| Compound | Space group | Functional | Remark | Mixing energy relative to Zr3NiO and Zr3NiN in the Cmcm structure [meV/atom] |
|---|---|---|---|---|
| Zr6Ni2ON | C2/m | AM05 | doubtful: it includes the strain energy of another functional's geometry | -5.391 |